[r2SCAN+rVV10] Cd4TeSeS2 (I-42m): electron effective mass for density of states calculations = 0.12 m0, effective density of states in the conduction band at 300 K = 1e+18 cm⁻³, energy separation between the two lowest conduction bands = 2.25 eV, effective mass of holes = 0.68 m0, m*_DOS,h = 1.6 m0, N_v at 300 K = 5e+19 cm⁻³
[r2SCAN+rVV10] KAg2PuCl6 (R-3): electron effective mass for density of states calculations = 17 m0, effective density of states in the conduction band at 300 K = 1.8e+21 cm⁻³, splitting between the lowest CB and the next like-spin CB = 0.00 eV, energy of the opposite-spin conduction band minimum above the CBM = 1.46 eV, m*_DOS,h = 22 m0, N_v at 300 K = 2.6e+21 cm⁻³
[r2SCAN+rVV10] Ag2GeTe2Se (Cmc21): electron effective mass for density of states calculations = 0.087 m0, effective density of states in the conduction band at 300 K = 6.4e+17 cm⁻³, energy separation between the two lowest conduction bands = 0.67 eV, effective mass of holes = 0.81 m0, m*_DOS,h = 1.2 m0, N_v at 300 K = 3.5e+19 cm⁻³
[r2SCAN+rVV10] K2NaSbSe4 (I-42m): electron effective mass for density of states calculations = 0.66 m0, effective density of states in the conduction band at 300 K = 1.3e+19 cm⁻³, energy separation between the two lowest conduction bands = 1.99 eV, effective mass of holes = 1.5 m0, m*_DOS,h = 2.2 m0, N_v at 300 K = 8.4e+19 cm⁻³
[r2SCAN] CaLa2HfO6 (R3): electron effective mass for density of states calculations = 5.7 m0, effective density of states in the conduction band at 300 K = 3.4e+20 cm⁻³, energy separation between the two lowest conduction bands = 0.09 eV, effective mass of holes = 3.3 m0, m*_DOS,h = 12 m0, N_v at 300 K = 1.1e+21 cm⁻³
[r2SCAN+rVV10] AgUSe3 (R-3): electron effective mass for density of states calculations = 8.4 m0, effective density of states in the conduction band at 300 K = 6.1e+20 cm⁻³, splitting between the lowest CB and the next like-spin CB = 0.02 eV, effective mass of holes = 1.7 m0, m*_DOS,h = 6.1 m0, N_v at 300 K = 3.8e+20 cm⁻³
[r2SCAN+rVV10] C8H10N2O7S (P-1): electron effective mass for density of states calculations = 14 m0, effective density of states in the conduction band at 300 K = 1.3e+21 cm⁻³, energy separation between the two lowest conduction bands = 0.02 eV, effective mass of holes = 7.8 m0, m*_DOS,h = 9.9 m0, N_v at 300 K = 7.8e+20 cm⁻³
[r2SCAN+U] MgNiCo3O8 (R-3m): electron effective mass for density of states calculations = 11 m0, effective density of states in the conduction band at 300 K = 9.1e+20 cm⁻³, splitting between the lowest CB and the next like-spin CB = 0.20 eV, energy of the opposite-spin conduction band minimum above the CBM = 0.10 eV, effective mass of holes = 1.9 m0, m*_DOS,h = 3.5 m0
[r2SCAN] K5NbO4Cl2 (Amm2): electron effective mass for density of states calculations = 0.59 m0, effective density of states in the conduction band at 300 K = 1.1e+19 cm⁻³, energy separation between the two lowest conduction bands = 1.28 eV, effective mass of holes = 4.7 m0, m*_DOS,h = 8.4 m0, N_v at 300 K = 6.1e+20 cm⁻³
[r2SCAN] PdRhF6 (P21/c): electron effective mass for density of states calculations = 10 m0, effective density of states in the conduction band at 300 K = 8.4e+20 cm⁻³, splitting between the lowest CB and the next like-spin CB = 0.51 eV, effective mass of holes = 5.7 m0, m*_DOS,h = 8.0 m0, N_v at 300 K = 5.7e+20 cm⁻³
[r2SCAN+rVV10] Ba3S4I2 (C2/c): electron effective mass for density of states calculations = 4.5 m0, effective density of states in the conduction band at 300 K = 2.4e+20 cm⁻³, energy separation between the two lowest conduction bands = 0.10 eV, effective mass of holes = 2.2 m0, m*_DOS,h = 4.3 m0, N_v at 300 K = 2.2e+20 cm⁻³
[r2SCAN+U] UMo5O16 (P2): electron effective mass for density of states calculations = 15 m0, effective density of states in the conduction band at 300 K = 1.5e+21 cm⁻³, splitting between the lowest CB and the next like-spin CB = 0.28 eV, effective mass of holes = 7.4 m0, m*_DOS,h = 8.8 m0, N_v at 300 K = 6.6e+20 cm⁻³
[r2SCAN] Fr5OsO6 (C2/m): electron effective mass for density of states calculations = 1.8 m0, effective density of states in the conduction band at 300 K = 6.3e+19 cm⁻³, splitting between the lowest CB and the next like-spin CB = 0.05 eV, energy of the opposite-spin conduction band minimum above the CBM = 0.16 eV, effective mass of holes = 5.3 m0, m*_DOS,h = 5.8 m0
[r2SCAN] Ag3(PO4)2 (P21/c): electron effective mass for density of states calculations = 2.3 m0, effective density of states in the conduction band at 300 K = 9e+19 cm⁻³, splitting between the lowest CB and the next like-spin CB = 0.00 eV, effective mass of holes = 3.8 m0, m*_DOS,h = 5.4 m0, N_v at 300 K = 3.2e+20 cm⁻³
[r2SCAN+rVV10] C8H20Br2CoO6 (P-1): electron effective mass for density of states calculations = 13 m0, effective density of states in the conduction band at 300 K = 1.2e+21 cm⁻³, splitting between the lowest CB and the next like-spin CB = 1.03 eV, energy of the opposite-spin conduction band minimum above the CBM = 2.65 eV, effective mass of holes = 20 m0, m*_DOS,h = 7.0 m0
[r2SCAN+rVV10] C13H14N4OS (P21): electron effective mass for density of states calculations = 4.8 m0, effective density of states in the conduction band at 300 K = 2.6e+20 cm⁻³, energy separation between the two lowest conduction bands = 0.00 eV, effective mass of holes = 32 m0, m*_DOS,h = 20 m0, N_v at 300 K = 2.3e+21 cm⁻³
[r2SCAN+rVV10] VSe2 (P-6m2): electron effective mass for density of states calculations = 2.8 m0, effective density of states in the conduction band at 300 K = 1.2e+20 cm⁻³, splitting between the lowest CB and the next like-spin CB = 0.00 eV, energy of the opposite-spin conduction band minimum above the CBM = 0.02 eV, effective mass of holes = 2.2 m0, m*_DOS,h = 1.4 m0
[r2SCAN+rVV10] C2H8Cl2N4O2Zn (P-1): electron effective mass for density of states calculations = 0.66 m0, effective density of states in the conduction band at 300 K = 1.4e+19 cm⁻³, energy separation between the two lowest conduction bands = 0.76 eV, effective mass of holes = 7.5 m0, m*_DOS,h = 7.1 m0, N_v at 300 K = 4.7e+20 cm⁻³
[r2SCAN+U+rVV10] MnBr2 (P-3m1): electron effective mass for density of states calculations = 5.8 m0, effective density of states in the conduction band at 300 K = 3.5e+20 cm⁻³, splitting between the lowest CB and the next like-spin CB = 0.82 eV, effective mass of holes = 2.4 m0, m*_DOS,h = 5.0 m0, N_v at 300 K = 2.8e+20 cm⁻³
[r2SCAN] TlMnPaO6 (P312): electron effective mass for density of states calculations = 8.0 m0, effective density of states in the conduction band at 300 K = 5.7e+20 cm⁻³, splitting between the lowest CB and the next like-spin CB = 0.00 eV, effective mass of holes = 4.4 m0, m*_DOS,h = 9.8 m0, N_v at 300 K = 7.7e+20 cm⁻³
[r2SCAN+rVV10] Rb2Y2PuS6 (C2/m): electron effective mass for density of states calculations = 16 m0, effective density of states in the conduction band at 300 K = 1.6e+21 cm⁻³, splitting between the lowest CB and the next like-spin CB = 0.19 eV, effective mass of holes = 2.4 m0, m*_DOS,h = 3.3 m0, N_v at 300 K = 1.5e+20 cm⁻³
[r2SCAN+rVV10] C14H15NO2S (P-1): electron effective mass for density of states calculations = 6.0 m0, effective density of states in the conduction band at 300 K = 3.7e+20 cm⁻³, energy separation between the two lowest conduction bands = 0.09 eV, effective mass of holes = 11 m0, m*_DOS,h = 12 m0, N_v at 300 K = 1e+21 cm⁻³
[r2SCAN] Li5NCl2 (R-3m): electron effective mass for density of states calculations = 1.0 m0, effective density of states in the conduction band at 300 K = 2.6e+19 cm⁻³, energy separation between the two lowest conduction bands = 1.82 eV, effective mass of holes = 1.5 m0, m*_DOS,h = 4.2 m0, N_v at 300 K = 2.2e+20 cm⁻³
[r2SCAN+U] NaCoF4 (P21/c): electron effective mass for density of states calculations = 46 m0, effective density of states in the conduction band at 300 K = 7.7e+21 cm⁻³, splitting between the lowest CB and the next like-spin CB = 0.00 eV, effective mass of holes = 20 m0, m*_DOS,h = 17 m0, N_v at 300 K = 1.8e+21 cm⁻³